DFT results

At the CCSD(T)//ωB97X-D3(BJ) level, the ionizing electron–NiO(OH) collision in the gas phase that yields the NiO cation, a neutral OH fragment and 2 free electrons (remark: not checked against measurements) shows a thermochemical threshold energy at 0 K of 12.49 eV.